Tl2PbICl3 (space group No. 8); DFT-HSE06; CBM effective mass 0.76 m₀